DFT results

- gas-phase DEA reaction e⁻ + PtH → Pt + H⁻: ωB97M-V//ωB97X-D3(BJ) (remark: not checked against measurements; a ground state's spin is unsure) thermochemical threshold at 0 K 2.67 eV
- amorphous In-Ga oxide (In:Ga = 3:1), O atom (bonded to 4 In; 3.86 Å from the defect) at interstitial H (charge -1; as a hydroxyl; nearest metals In at 2.6 Å, In at 2.6 Å, In at 2.6 Å, In at 2.8 Å and In at 3.1 Å): r2SCAN meta-GGA (remark: such values missed their lab check; a learned potential made the glass; it may ionize in a larger cell; metals trap two of the electrons, and in HSE06 such forms are almost never as stable as charge +1; includes a lasting rearrangement of the glass) ¹⁷O quadrupolar coupling constant C_Q 1.63 MHz, quadrupolar asymmetry parameter η_Q 0.34
- amorphous gallium zinc oxide with an atomic Ga:Zn ratio of 5:1, O atom (neighbours Ga at 1.85 Å (which has 3 O), Ga at 1.85 Å (4 O), Zn at 1.94 Å (3 O); 2.44 Å from the defect) at an O vacancy (charge +1; the missing O was bonded to 3 Ga and 1 Zn; nearest metals Ga at 1.6 Å, Zn at 2.2 Å, Ga at 2.5 Å, Ga at 2.5 Å and Ga at 3.2 Å): LAK on r2SCAN geometries (remark: not checked against measurements; a learned potential made the glass; this form is never the stable one in HSE06) ¹⁷O Fermi contact term -82.0 MHz, oxygen-17 principal hyperfine parameter A of smallest magnitude -70.0 MHz, intermediate-magnitude principal value of the ¹⁷O hyperfine tensor -71.0 MHz, ¹⁷O hyperfine principal value (largest in magnitude) -104 MHz
- rhombohedral Pb2ZrTiO6 (lead zirconium titanium oxide) (R3m, rhombohedral), point defect F(O), 9b site, 1 Ti and 1 Zr neighbors at an average distance of 2.05 Å: r2SCAN with HSE06 band edges + a polaron self-interaction correction (remark: this method missed its lab check on levels) zero-phonon energy for hole capture at a centre of charge 0 3.25 eV, reorganisation energy λ for hole capture by a centre of charge 0 0.80 eV, average vibrational quantum for hole capture by a center of charge 0 80 meV, classical barrier for nonradiative hole capture in charge state 0 1.88 eV, luminescence band width at 300 K for capture of a hole by the defect with charge 0 0.62 eV
- Si(110) with a monolayer of H (one on each outermost Si atom), etch step (*Si)(*SiH)SiCl2 → the surface without it + SiCl2(g) (SiCl2 leaving; once the site has reacted with 1 HCl), 1.25 nm² surface cell: HSE06-D3(BJ)//r2SCAN+rVV10 (remark: its k-points omit Γ, so the gap may be too wide) calculated initial thin-slab band gap including surface states 2.47 eV, highest occupied level of the slab relative to the vacuum level before reaction -5.81 eV, slab LUMO energy vs. vacuum before the reaction step -3.34 eV, calculated E_g of the thin slab at the TS, surface states included 1.70 eV, calculated HOMO–LUMO gap of the thin slab after the step (including surface states, any gaseous product removed) 2.29 eV, position of the slab's highest occupied electronic level after the step and loss of any gaseous product (vacuum level set to zero) -5.56 eV
- Mo(N(CH3)2) adsorbed on Si-terminated tetragonal MoSi2(112): r2SCAN+rVV10//rev-vdW-DF2 (remark: the same calculation in rev-vdW-DF2 missed its lab check) formation energy taking Mo(s), CH4(g), NH3(g) and H2(g) as the reference states 1.07 eV
- Ga(CH3)3 + SiHCl3 → Ga(SiCl3)(CH3)2 + CH4 silylation transition state in the gas phase, singlet pathway: ωB97X-D3(BJ) forming H–C bond length 1.53 Å, Mayer bond order between the bond-forming H and C atoms 0.32
- aqueous conversion of [Fe(NH2OH)2(H2O)4]³⁺ (octahedral, sextet, ligand bound by 2 O on N, protonated at amine N ×2) to [Fe(NH2OH)2(H2O)5]³⁺ (capped octahedral, sextet, ligand bound by 2 O on N, protonated at amine N ×2), balanced by liquid water; ligand, in any protonation state: hydroxylamine: LC-ωPBE-D3(BJ)/SMD//B3LYP-D4 with no outer waters (remark: not checked against measurements) standard Gibbs free energy change at 25 °C 45.3 kJ mol⁻¹